Computed values

Ru in Fm-3m, cubic / PBE / N(E) within ~0.2 eV of EF: 1.116 states/eV per atom / Fermi velocity averaged over the Fermi surface: 6.628 10⁵ m/s / GH: 185.6 GPa / modulus of elasticity (Hill average): 463.1 GPa / elastic modulus C11: 469.8 GPa / elastic modulus C12: 224.1 GPa [lab value: Ru (P63/mmc): shear modulus 175 GPa (298 K), Young's modulus 414 GPa (static)]
Mg4GeSiO8 in P3m1 / WC / harmonic mean of the directional hole effective masses: 3.443 m_e
FeCo3 in C2/m, monoclinic / PBE / N(E) within ~0.2 eV of EF: 0.921 states/eV per atom / Fermi velocity averaged over the Fermi surface: 3.053 10⁵ m/s / spin polarisation in the vicinity of the Fermi level: -66.10 % / largest on-site spin moment: 2.557 μ_B
W2TeO9 in P4/mmm, tetragonal, (001) plane strained biaxially by -2% / r2SCAN / E_strained − E_unstrained: 25.50 meV/atom / average in-plane stress (σxx + σyy)/2 (tensile > 0): -15.33 GPa
ordered AlSb0.25P0.75 in P-43m, cubic, uniaxial strain ε = +2% along [001] / AM05 / E_strained − E_unstrained: 2.124 meV/atom / uniaxial stress (tension positive): 1.566 GPa
RuNiSi2 in P21, monoclinic / PBEsol / V/N: 12 Å3/atom
SnPtS3Se in P3m1, -2.4% biaxial strain in the (0001) plane, other dimensions held / PBE+D3(BJ) / calculated band-gap energy: 0.6 eV
TiP in Fm-3m, cubic / PBE / N(E) within ~0.2 eV of EF: 0.626 states/eV per atom / Fermi velocity averaged over the Fermi surface: 5.240 10⁵ m/s
GeSc2Se2Te2, atomically thin sheet / PBEsol / mean nearest-neighbor separation: 2.711 Å / out-of-plane distance between the outermost atoms: 10.47 Å / lattice parameter along the a axis: 3.908 Å / mean Sc-site bond distance (CN = 6): 2.835 Å
AuCuO4Cl2, sheet / r2SCAN / ionization potential: 7.1 eV
rock-salt NaBr in Fm-3m, cubic, under 4 GPa / GW (G0W0 from PBE) / calculated band-gap energy: 6.9 eV [lab value: NaBr (Fm-3m) at ambient pressure: band gap 7.4 eV]
CoRu in R-3m, rhombohedral / r2SCAN+rVV10 (remark: not the ground state) / N(E) within ~0.2 eV of EF: 1.249 states/eV per atom / Fermi velocity averaged over the Fermi surface: 4.095 10⁵ m/s / spin polarisation in the vicinity of the Fermi level: -9.48 % / largest on-site spin moment: 1.848 μ_B
MgCdZnTe3 in P3m1, trigonal / PET-OMAD-S+D3(BJ) (machine-learned potential) (remark: without LO-TO splitting) / highest optical phonon frequency at Γ: 292 cm-1
HfSnNO in R3m / PBE / formation energy: -1.6 eV/atom
TiSnTaS6 in P3m1, trigonal, (0001) plane strained biaxially by -1% / r2SCAN / N(E) within ~0.2 eV of EF: 0.254 states/eV per atom
CoPt2NiSi2 in R3m, rhombohedral, under 20 GPa / r2SCAN / volumetric change: -8.104 %